First-principles data

WZ aluminum arsenide / HSE03 / theoretical Eg^dir: 2.252 eV [experiment: AlAs (F-43m): smallest direct gap 3.13 eV (Γ point)]
ordered Mg0.25Zn0.75S0.5Se0.5 (P3m1, no. 156), (11-20) face, 10.0 Å thin film / HSE06@PBE / theoretical Eg^dir: 3.133 eV
In3As2Sb (Imm2), (100) surface, 6.7 Å film / PBE / theoretical Eg^dir: 0.806 eV
ordered In0.5Ga0.5S0.5Se0.5 (R3m, no. 160), freestanding sheet, layer count 4 / HSE06@PBE / theoretical Eg^dir: 1.086 eV
HgTe (F-43m), (110) surface, 13.8 Å film / HSEsol / theoretical Eg^dir: 0.819 eV [experiment: bulk HgTe (zincblende, F-43m): band gap 0.0 eV (298 K, zero-gap, direct)]
tin zinc selenide SnZnSe2 (R3m, no. 160) / PBE0@PBE / theoretical Eg^dir: 1.345 eV
In2NP (Pmc2_1, no. 26), (110) face, 16.6 Å thin film / WC / theoretical Eg^dir: 0.494 eV
ordered Na1.5Li1.5Sb (P3m1, no. 156), (11-20) face, 5.1 Å thin film / HSE06@PBE (remark: doubtful: the k-mesh, or the interpolation on it, may be too coarse) / theoretical Eg^dir: 0.950 eV
lanthanum orthoantimonate (LaSbO4) (Pbcn, no. 60), (010) face, 19.4 Å thin film / r²SCAN / theoretical Eg^dir: 3.469 eV
GeSi7 (Cmm2), (010) surface, 19.0 Å film, hydrogen-capped / HSE06@PBE / theoretical Eg^dir: 1.209 eV
ordered Hf0.5Zr0.5O2 (Pmmn, no. 59) / HSE06@PBE / theoretical Eg^dir: 6.286 eV
ordered Cd0.5Zn0.5S (R3m, no. 160), (11-20) face, 7.9 Å thin film / LDA / theoretical Eg^dir: 1.907 eV
Na3Cl2Br (I4/mmm), (110) surface, 11.4 Å film / PBE0@PBE / theoretical Eg^dir: 6.700 eV
ordered Mg0.5Cd0.5S0.5Se0.5 (P3m1, no. 156), (11-20) face, 10.4 Å thin film / PBE0@PBE / theoretical Eg^dir: 3.543 eV
B1 lead(II) telluride, (001) face, 19.7 Å thin film / PBE+SOC / theoretical Eg^dir: 0.404 eV [experiment: bulk PbTe (rocksalt, Fm-3m): smallest direct gap 0.32 eV (300 K, direct)]
CsF6GeRb (F-43m, no. 216), (110) face, 9.5 Å thin film / LDA / theoretical Eg^dir: 5.648 eV